Computed values

BaAl2SnO6 [P-3m1] by HSE06+D3(BJ) → effective mass of electrons 0.44 m0
Mo4Rh3Pt [Cmm2] by DFT-r2SCAN → dimensionless electron–phonon coupling λel-ph 0.433, mean free path of electrons at 300 K 7.607 nm
AgF₆KSn [P312] by DFT-r2SCAN (remark: doubtful: two programs disagree under PBEsol) → c 5.215 Å
AgIrS₂ [R3̄m] by DFT-r2SCAN (remark: doubtful) → effective mass of electrons 0.35 m0
BaCuZn₂ [R3m] by DFT-HSE06 → minimum optical phonon frequency ω_min at the Γ point (imaginary modes negative) 49.58 cm^-1
CdPt₂Si₂ [C2/m] by DFT-HSE06 → atomic volume 17 Å^3/atom
kusachiite (Bi₂CuO₄) by mBEEF (remark: not the ground state) → highest spin moment of any atom 0.619 Bohr magnetons [measured: ordered moment = 0.63 μB (for Cu, very low temperature)]
AgCu₂Nb [P4/mmm] by PET-OMAD-S (machine-learned potential) → minimum optical phonon frequency ω_min at the Γ point (imaginary modes negative) 103.1 cm^-1